Computed values

With DFT-HSE06, we obtain for S on Si's site in diamond cubic Si in Fd-3m (charge +1, spin 1/2, about C3v symmetry, nucleus: Si with 4 Si at 2.36 Å, 5.87 Å from the atom with the most spin, mean of 9 alike) (remark: the isotropic part lacks core polarization) a ²⁹Si A-tensor principal component of least magnitude of -12.4 MHz, an intermediate-magnitude principal value of the ²⁹Si hyperfine tensor of -12.5 MHz and a largest-magnitude principal component of A(²⁹Si) of -13.7 MHz.